Simulation summary

Task: estimate the TASK result for ScKSeTe (R3m, No. 160).
Answer: theoretical VBM–CBM gap 1.77 eV

Task: estimate the r²SCAN+rVV10 result for Cu2Cr3 (I4/mmm, No. 139) (at a pressure of 4 GPa) (remark: doubtful).
Answer: theoretical VBM–CBM gap 0.00 eV